We ran r²SCAN+rVV10 on the ligand transfer F* + AlH(CH3)2 → H* + AlF(CH3)2, which hands H to a top Al atom (originally bonded to 2 O and 2 F) on amorphous Al2O3 with 7.2 F per nm² (1.11 nm² cell) (remark: one patch of a glass that a learned potential made; the surface is metastable, as it has a lower form) and found that its product-state length of the new H-Al bond is 1.56 Å.